Calculated properties

Co4TaW (P-6m2)
functional: PET-OMat-S (machine-learned potential)
heat of formation: -0.11 eV per atom

HgMg4O5 (Immm)
functional: DFT-LDA
heat of formation: -2.44 eV per atom

Al3LuO9Sc2 (Cmmm)
functional: MACE-MPA-0 (machine-learned potential)
heat of formation: -3.11 eV per atom

C2GeMg2Mn5 (P4/mbm)
functional: DFT (PBE)
heat of formation: 0.01 eV per atom

K3Nb2O9Ta (Cm)
functional: r2SCAN meta-GGA
heat of formation: -2.78 eV per atom

Al3Ir (P-6m2)
functional: PET-OMAD-S (machine-learned potential)
heat of formation: -0.27 eV per atom

MgSe4Zn3 (R3m)
functional: revTPSS
remark: doubtful: it includes the strain energy of another functional's geometry
heat of formation: -0.79 eV per atom

Ge2NiSi2Zr (C2)
functional: PET-OMat-S (machine-learned potential)
heat of formation: -0.13 eV per atom

BiO3Ru (Pm-3m)
functional: LAK
remark: doubtful: it includes the strain energy of another functional's geometry
heat of formation: -0.91 eV per atom

Cr4Si5V2 (Ibam)
functional: DFT (PBE)
heat of formation: -0.41 eV per atom

BiSSbTe2 (R3m)
functional: DFT-LDA
heat of formation: -0.23 eV per atom

La2O6ScY (P3m1)
functional: DFT (PBE)
heat of formation: -3.40 eV per atom

C2HfSi (R3m)
functional: SCAN
remark: doubtful: it includes the strain energy of another functional's geometry
heat of formation: -0.15 eV per atom

Ga2In2Se3Te (P3m1)
functional: r2SCAN+D3(BJ)
heat of formation: -0.57 eV per atom

Mg2Se5Zn3 (R3m)
functional: LAK
remark: doubtful: it includes the strain energy of another functional's geometry
heat of formation: -1.10 eV per atom

ReO3-type aluminum fluoride
functional: r2SCAN meta-GGA
heat of formation: -3.89 eV per atom
experimental value: AlF3 (R-3c): formation enthalpy -1504 kJ/mol, or -3.897 eV/atom (298 K)

Ba2ZrHfO6 (P4/mmm)
functional: SevenNet-l3i5 (machine-learned potential)
heat of formation: -3.31 eV per atom

MoReTe4 (P-6m2)
functional: revPBE
remark: doubtful: it includes the strain energy of another functional's geometry
heat of formation: -0.02 eV per atom

K3Na4RbTe4 (P-43m)
functional: DFT (PBE)
remark: doubtful: it includes the strain energy of another functional's geometry
heat of formation: -0.92 eV per atom

O5SnW (Pm)
functional: RPBE
heat of formation: -1.68 eV per atom

Bi2Li5Na (P3m1)
functional: AM05
remark: doubtful: it includes the strain energy of another functional's geometry
heat of formation: -0.47 eV per atom

Ge4Si3Sn (Cm), Cm atomic arrangement with 46% mixed pairs
functional: DFT (PBE)
heat of formation: 0.08 eV per atom

Nd3Fe6Rh3Si5 (P-62m)
functional: DFT (PBE)
heat of formation: -0.34 eV per atom

AlBi2O6Sc (P4/mmm)
functional: DFT (PBEsol)
heat of formation: -2.12 eV per atom